Task: estimate the r2SCAN+D4 result for BiCdO2I in P21/m.
Answer: net magnetic moment 0.00 μB per atom